Computed values

compound  symmetry  system  theory  result  measured
chalcopyrite AgGaS2  I-42d  In substituting for Ga, 6.25% In  CAM-B3LYP  calculated width of the largest electronic gap close to EF 4.957 eV; calculated HOMO-LUMO energy gap ΔEHL 4.957 eV  undoped AgGaS2 (I-42d): band gap = 2.73 eV
MgLaCoAl2  P4/mmm  neutral Al-on-La antisite, 30-atom cell  SOGGA  DOS near EF (about ±0.4 eV) 0.496 states/eV per atom  -
Sr2ZnPAs  Cmc21  (110) surface, 12.2 Å film  HSE06  surface energy per unit area 0.90 J m-2  -
Hf2Ti3N4  P-3m1  N-site C (C_N) (site 2 of 2), 1 in 16  r2SCAN+D3(BJ)  DOS near EF (about ±0.4 eV) 0.425 states/eV per atom  -